{"compound": "Si6Ge2CSn3", "space_group": "Cm, No. 8", "method": "LAK", "remark": "doubtful: it includes the strain energy of another functional's geometry", "mixing enthalpy with respect to Cm Si2GeSn and Cm Si2CSn [meV/atom]": 124.3}